Simulation summary

Mg(XeF2)2(AsF6)2 (Pbam)
functional: r2SCAN+rVV10
elastic stiffness constant C44: 9.2 GPa
elastic stiffness constant C55: 5.9 GPa
elastic stiffness constant C66: 9.8 GPa

C7H5CuN3O2 (No. 62)
functional: r2SCAN+rVV10
closest C–H contact distance: 1.08 Å
nearest-neighbour N–N distance: 1.14 Å
closest C–O contact distance: 1.26 Å
nearest-neighbour C–C distance: 1.39 Å
closest Cu–O contact distance: 1.92 Å

RbTl2UI6 (No. 146)
functional: HSE06
calculated band gap: 2.98 eV

La5Ga2As (No. 140)
functional: r2SCAN
magnetic moment per atom: 0.06 μ_B/atom

Sc6Mg23 (No. 225)
functional: r2SCAN
modulus of rigidity (G): 23.3 GPa
elastic modulus: 59.3 GPa
ν: 0.27
D_calc: 2.04 g cm⁻³
hydrostatic bulk modulus: 43.7 GPa
universal elastic anisotropy index: 0.95

NbW (No. 129)
functional: r2SCAN
remark: metallic, and in good metals electrons carry most of the heat
K/μ: 2.77
longitudinal sound velocity: 5.12 km/s
sound velocity v_T (shear mode): 2.53 km/s
mean acoustic wave velocity: 2.84 km/s
Debye temperature θ_D: 330 K
κ_ph,min: 0.86 W/(m·K)

Ce2USe3S3 (No. 189)
functional: HSE06
calculated band gap: 0.00 eV

La5Au2Bi (No. 140)
functional: r2SCAN
J_s: 0.052 T
P(E_F): 13 %

Rb3Pt2O4 (No. 63)
functional: r2SCAN shifted to the HSE06 gap
calculated absorption onset relative to the band gap: 0.04 eV
photon energy at which the direct absorption coefficient reaches 10 μm⁻¹: 1.17 eV
α_direct at λ = 589 nm: 2.2 per μm
ideal solar cell efficiency for a 0.5 μm thick absorber with direct absorption only: 28.5 %

CuIn3P2S2 (P-4m2)
functional: r2SCAN shifted to the HSE06 gap
calculated absorption onset relative to the band gap: 0.04 eV
photon energy at which the direct absorption coefficient reaches 10 μm⁻¹: 2.24 eV
α_direct at λ = 589 nm: 5.9 per μm
ideal solar cell efficiency for a 0.5 μm thick absorber with direct absorption only: 30.2 %

Hf4PdGa (No. 97)
functional: r2SCAN
reflectance dip wavelength: 450 nm
reflectivity at the bottom of the spectral dip: 46 %

La3GeTe2 (No. 71)
functional: r2SCAN+rVV10
Ge-site V_zz: 3.64 ×10²¹ V/m²
asymmetry parameter of the electric field gradient at Ge: 0.60
magnitude of C_Q(Ge): 17.2 MHz
maximum germanium nuclear quadrupole resonance (NQR) frequency: 2.79 MHz
Te-site V_zz: -3.61 ×10²¹ V/m²
asymmetry parameter of the electric field gradient at Te: 0.10

Rb4SnBr6 (No. 167)
functional: r2SCAN+rVV10
closest Sn–Br contact distance: 2.98 Å
closest Rb–Br contact distance: 3.38 Å

SrRhAtO6 (No. 149)
functional: r2SCAN
average Bader volume of Sr: 17.7 Å^3
average Bader volume of Rh: 11.0 Å^3
average Bader volume of At: 13.0 Å^3
average Bader volume of O: 15.3 Å^3

Mg5Ag2 (Ibam)
functional: r2SCAN
interband part of Im ε(ω) at a photon energy of 3 eV: 4.5
interband part of Im ε(ω) at a photon energy of 5 eV: 1.0

AuZn8Ga2 (No. 12)
functional: r2SCAN
reflectance at a wavelength of 450 nm: 79 %
reflectance at a wavelength of 550 nm: 77 %
reflectance at a wavelength of 633 nm: 76 %
reflectance at a wavelength of 650 nm: 76 %

YNiSiN (P4/nmm)
functional: r2SCAN
Y-site V_zz: -5.49 ×10²¹ V/m²
asymmetry parameter of the electric field gradient at Y: 0.00
Ni-site V_zz: -2.57 ×10²¹ V/m²
asymmetry parameter of the electric field gradient at Ni: 0.00
magnitude of C_Q(Ni): 10.0 MHz
maximum nickel nuclear quadrupole resonance (NQR) frequency: 5.02 MHz

Fe5Rh4Pd (No. 123)
functional: r2SCAN
absorption cross section per unit volume of a small sphere in water from 400 to 700 nm: 10 μm²/μm³
absorption cross section per unit volume of a small sphere in water from 700 to 1350 nm: 5.8 μm²/μm³

Ba6Se5 (C2/m)
functional: r2SCAN+rVV10
ΔH_f: -2.14 eV per atom

LiHgGaF6 (No. 163)
functional: r2SCAN
DOS effective mass m_d* of the conduction band: 0.55 m₀
effective density of states in the conduction band at 300 K: 1e+19 per cm³
energy of the next conduction band above the lowest one: 1.16 eV
m_h*: 1.9 m₀
valence band DOS mass: 13 m₀
VB effective density of states at 300 K: 1.1e+21 per cm³

Ta3V2B6 (No. 65)
functional: r2SCAN
reflectance at a wavelength of 450 nm: 47 %
reflectance at a wavelength of 550 nm: 50 %
reflectance at a wavelength of 633 nm: 55 %
reflectance at a wavelength of 650 nm: 55 %

C20H26N4 (No. 2)
functional: r2SCAN+rVV10
elastic stiffness constant C45: 2.4 GPa
elastic stiffness constant C46: -2.2 GPa
elastic stiffness constant C56: -3.0 GPa

BiBr2F (No. 71)
functional: r2SCAN+rVV10
Bi 6s orbital occupancy per atom: 1.9
mean energy of the filled bismuth 6s states measured from the valence band edge: -8.89 eV
Bi 6p orbital occupancy per atom: 1.4
mean energy of the filled bismuth 6p states measured from the valence band edge: -3.30 eV
Br 4p orbital occupancy per atom: 5.3
mean energy of the filled bromine 4p states measured from the valence band edge: -1.45 eV

Pb2ZnFeO6 (R3)
functional: r2SCAN+U
modulus of rigidity (G): 50.6 GPa
elastic modulus: 135 GPa
ν: 0.33
D_calc: 8.44 g cm⁻³
hydrostatic bulk modulus: 125 GPa
universal elastic anisotropy index: 0.60

C18H20Cd2N10O12 (No. 2)
functional: r2SCAN+rVV10
N 2p orbital occupancy per atom: 3.4
mean energy of the filled nitrogen 2p states measured from the valence band edge: -4.26 eV
H 1s orbital occupancy per atom: 0.6
mean energy of the filled hydrogen 1s states measured from the valence band edge: -6.11 eV

PdAu2Sb4 (No. 12)
functional: r2SCAN
elastic stiffness constant C46: 13.0 GPa

Li2CeAlH8 (No. 2)
functional: HSE06
calculated band gap: 2.40 eV

PtF4 (No. 43)
functional: r2SCAN
mean Bader effective charge Q_B of Pt: 2.04 e
mean Bader effective charge Q_B of F: -0.51 e

LiCuPu2S5 (No. 36)
functional: r2SCAN
magnitude of m_s(Cu) with SOC: 0.23 Bohr magnetons
magnitude of m_s(Pu) with SOC: 4.28 Bohr magnetons
magnitude of m_s(S) with SOC: 0.10 Bohr magnetons

Ac2NpN2Te2 (No. 12)
functional: r2SCAN+rVV10
average Bader volume of Ac: 24.8 Å^3
average Bader volume of Np: 20.0 Å^3
average Bader volume of N: 16.2 Å^3
average Bader volume of Te: 41.2 Å^3

Nb2CuGa3 (No. 194)
functional: r2SCAN
N(E_F): 0.21 per eV per atom

AgAu4Zn (C2/m)
functional: r2SCAN
bulk elastic modulus: 138 GPa